Mg2SeS (space group P4/mmm) / LDA / enthalpy of mixing ΔH_mix from the Fm-3m end members MgS and MgSe 21.85 meV atom⁻¹